Computed values

Within DFT (LDA), C substituting for N (4-fold site) in Ca2VN3 (space group Cmc21) (1 in 18) is found to have a calculated HOMO-LUMO gap of 0.363 eV.
Ge5Si(001) surface (space group C2/m, #12) (slab thickness 10.2 Å, H-passivated) was studied in DFT (LDA), where its calculated band gap equals 1.05 eV.
Fe3CoN4 (space group P-43m, #215) was studied in rSCAN, where its average DOS within approximately ±0.4 eV of the Fermi level equals 0.540 states/eV per atom.
Within hybrid DFT (HSE06), Au2AgIn(100) surface (space group I-4m2, #119) (10.2-Å-thick slab) is found to have a calculated band gap of 0.00 eV.
Within r²SCAN+D3(BJ)-ATM, neutral antisite Si on the Ti sublattice (site 1 of 2) in Ti2VSi3 (space group Amm2, #38) (36-atom simulation cell, with respect to the elemental phases) is found to have an E_f of 0.92 eV.
The (110) surface of VNbO4 (space group C2/m) (11.0 Å film) was studied in hybrid DFT (HSE06), where its mean nearest-neighbour distance equals 1.878 Å, its separation of the film's two opposite outermost atomic planes equals 9.956 Å and its smallest interatomic separation equals 1.790 Å.
Substitutional As on the S site (site 3 of 5) in NbW3S5Te3 (space group P3m1, #156) (substitution level 1/15) was studied in rVV10 (remark: doubtful), where its average DOS within approximately ±0.4 eV of the Fermi level equals 0.459 states/eV per atom.
Pb5SSe2Te2(010) surface (space group C2/m, #12) (4.4-Å-thick slab) was studied in optPBE-vdW, where its CBM depth below vacuum equals 3.56 eV.